Computed values

Q: What does r2SCAN meta-GGA give for the cerium hafnium oxide CeHf3O8 (P-1)?
A: The elastic constant (C45) is 5.3 GPa, the elastic constant (C46) is 4.9 GPa and the elastic constant (C56) is 17.3 GPa.

Q: What does r2SCAN+rVV10 give for the potassium uranium telluride K2UTe3 (C2/m)?
A: The elastic constant (C11) is 48.1 GPa, the elastic constant (C12) is 15.0 GPa, the elastic constant (C13) is 16.6 GPa, the elastic constant (C22) is 48.1 GPa, the elastic constant (C23) is 16.7 GPa and the elastic constant (C33) is 37.6 GPa.